{"compound": "palladium(IV) oxide", "space_group": "R-3m", "system": "at 300 K", "method": "r2SCAN+rVV10", "median heat-carrier speed in the least thermally conductive direction [km s⁻¹]": 1.1, "median τph (heat carriers, lowest-κ direction) [ps]": 44}
{"compound": "AgLa3S7Si", "space_group": "P6_3", "method": "r²SCAN", "largest linear electro-optic coefficient [pm/V]": 0.82, "largest product of the cubed refractive index and the Pockels coefficient [pm/V]": 13.4, "max. EO figure of merit n³r/εr (εr parallel to the field) [pm/V]": 0.86}
{"compound": "Cu2Mg11O13", "space_group": "C2/m", "method": "r²SCAN", "average second-order on-site IFC of Cu atoms [N/m]": 190, "average second-order on-site IFC of Mg atoms [N/m]": 189, "average second-order on-site IFC of O atoms [N/m]": 192}
{"compound": "D019 Co3Mo", "space_group": "P6_3/mmc", "method": "r²SCAN", "1D u_rms(Mo) at 298 K [angstrom]": 0.056, "1D u_rms(Co) at 298 K [angstrom]": 0.060}
{"compound": "Sc2Te3", "space_group": "P21/m", "method": "r2SCAN+rVV10", "heat capacity per unit mass at constant volume and 298 K [kJ/(kg K)]": 0.253}
{"compound": "BiLuO2", "space_group": "R-3m", "method": "r2SCAN with spin–orbit coupling", "remark": "The undoped crystal's own electrons and holes change the coefficient by 10 μV/K or more up to 10²¹ per cm³ at 300 K, up to 10²¹ at 600 K and up to 10²¹ at 900 K, and the second set's often at heavier doping and lower temperature too. Those values, of which some even have their sign reversed, hang on the overlap, and on giving electrons and holes the same relaxation time. r2SCAN can close a real gap. HSE06 gives these bands no gap", "undoped electrical conductivity over relaxation time along the a axis at 300 K [×10¹⁸ per Ω m s]": 820, "undoped electrical conductivity over relaxation time along the a axis at 600 K [×10¹⁸ per Ω m s]": 810, "undoped electrical conductivity over relaxation time along the a axis at 900 K [×10¹⁸ per Ω m s]": 810, "intrinsic c-axis conductivity per unit relaxation time (σc/τ) at T = 300 K [×10¹⁸ per Ω m s]": 3.2, "intrinsic c-axis conductivity per unit relaxation time (σc/τ) at T = 600 K [×10¹⁸ per Ω m s]": 4.4, "intrinsic c-axis conductivity per unit relaxation time (σc/τ) at T = 900 K [×10¹⁸ per Ω m s]": 5.9}
{"compound": "ordered Ba0.2Sr0.8FeO3", "space_group": "P4/mmm", "method": "r2SCAN+U", "first moment of the normalized barium partial phonon density of states [1/cm]": 130, "first moment of the normalized strontium partial phonon density of states [1/cm]": 133, "first moment of the normalized iron partial phonon density of states [1/cm]": 273, "first moment of the normalized oxygen partial phonon density of states [1/cm]": 325}
{"compound": "GeTe4Zn2", "space_group": "I-42m", "system": "conduction electrons", "method": "r2SCAN with spin–orbit coupling", "remark": "The undoped crystal's own electrons and holes change the coefficient by 10 μV/K or more up to 10¹⁸ per cm³ at 600 K and up to 10¹⁹ at 900 K, and the second set's often at heavier doping and lower temperature too. Those values hang on the gap, and on giving electrons and holes the same relaxation time. r2SCAN usually makes a gap too narrow. HSE06 gives these bands a gap of 0.88 eV", "highest power factor normalised by the relaxation time at 300 K [×10¹⁰ W/(m K² s)]": 4.7, "highest power factor normalised by the relaxation time at 600 K [×10¹⁰ W/(m K² s)]": 16, "highest power factor normalised by the relaxation time at 900 K [×10¹⁰ W/(m K² s)]": 29}